Q: What does Boltzmann equation in r2SCAN give for TlAg2Ga3Al4Se12 (space group P2_1) (temperature: 300)?
A: The mode-averaged phonon linewidth normalized by frequency at 300 K with the r2SCAN meta-GGA is 2.8 % and the r2SCAN coherence fraction κC/(κP + κC) at 300 K is 26 %.